We ran r²SCAN on SCBO (SrCu₂(BO₃)₂) (space group No. 121) and found that its formation energy per atom is -2.10 eV per atom. We ran r²SCAN on YAuGa (space group No. 194) and found that its formation energy per atom is -0.89 eV per atom. We ran GGA-PBE on Hf₇O₄N₆Cl₂ (space group No. 164) and found that its formation energy per atom is -2.15 eV per atom. We ran r2SCAN+rVV10 on La₄Sb₃O₄ (space group No. 38) and found that its formation energy per atom is -2.72 eV per atom. When YZnInS₄ (space group No. 74) is calculated with r2SCAN+rVV10, the formation energy per atom is -1.30 eV per atom. When Fe4NiAl8 (space group I-42m) is calculated with r²SCAN, the formation energy per atom is -0.25 eV per atom. When Mg₃Ti₂O₇ (space group No. 2) is calculated with r²SCAN, the formation energy per atom is -3.13 eV per atom. When ScCr₂VS₆ (space group No. 148) is calculated with r2SCAN+rVV10, the formation energy per atom is -1.38 eV per atom. We ran GGA-PBE on Ni2ZnAl (space group Fm-3m) and found that its formation energy per atom is -0.45 eV per atom. We ran r²SCAN on Zr₃O₅(SO₄) (space group No. 147) and found that its formation energy per atom is -3.00 eV per atom. When Li₉Fe₂Pd₉ (space group No. 99) is calculated with r²SCAN, the formation energy per atom is -0.34 eV per atom. When niobium tetratelluride (NbTe₄) (space group No. 124) is calculated with r2SCAN+rVV10, the formation energy per atom is -0.37 eV per atom. When NaLaRuH₆ (space group No. 216) is calculated with GGA-PBE, the formation energy per atom is -0.50 eV per atom. When TiTcO₄ (space group No. 65) is calculated with r2SCAN+U, the formation energy per atom is -2.52 eV per atom. When K₄Ba₃V₄O₁₅ (space group No. 166) is calculated with r2SCAN+U, the formation energy per atom is -2.64 eV per atom. When Li3Sb5O13 (space group R3) is calculated with GGA-PBEsol, the formation energy per atom is -1.60 eV per atom. When Rb₂AgCuF₆ (space group No. 139) is calculated with r²SCAN, the formation energy per atom is -2.25 eV per atom. When BaCoS₂ (space group No. 11) is calculated with r²SCAN, the formation energy per atom is -1.42 eV per atom. We ran r2SCAN+U+rVV10 on Cs2MnF5 (space group P4/mmm) and found that its formation energy per atom is -3.02 eV per atom. When Sr₂CrVO₆ (space group No. 225) is calculated with r2SCAN+U, the formation energy per atom is -2.87 eV per atom. We ran HSEsol on CuZnBS₃ (space group No. 9) and found that its formation energy per atom is -0.64 eV per atom. When Mg₂ZrI₆ (space group No. 164) is calculated with r2SCAN+rVV10, the formation energy per atom is -1.09 eV per atom. When Ba₂Mn₃FeAs₄ (space group No. 51) is calculated with r²SCAN, the formation energy per atom is -0.88 eV per atom. When thallium hexafluoroantimonate (TlSbF₆) (space group No. 166) is calculated with r²SCAN, the formation energy per atom is -2.47 eV per atom. When V₅W₅Os₆ (space group No. 1) (spin polarisation off) is calculated with r²SCAN, the formation energy per atom is -0.16 eV per atom. When Y(OH)₃·H₂O (space group No. 31) is calculated with r2SCAN+rVV10, the formation energy per atom is -1.81 eV per atom. When La₄Ti₃O₉S₃ (space group No. 129) is calculated with r2SCANh, the formation energy per atom is -3.29 eV per atom. We ran rev-vdW-DF2 on AuBrF (space group No. 72) and found that its formation energy per atom is -0.53 eV per atom. When FeRhO₄ (space group No. 109) is calculated with r2SCAN+U, the formation energy per atom is -1.16 eV per atom. As measured, Be2C (Fm-3m) has a formation enthalpy of -117.2 kJ/mol, or -0.4049 eV/atom (298 K). We ran GGA-PBE on antifluorite beryllium carbide and found that its formation energy per atom is -0.23 eV per atom. We ran GGA-PBE on V₇Ir₉ (space group No. 139) and found that its formation energy per atom is -0.49 eV per atom. We ran r2SCAN+rVV10 on Tl₂Zr(BO₃)₂ (space group No. 148) (spin polarisation off) and found that its formation energy per atom is -2.44 eV per atom.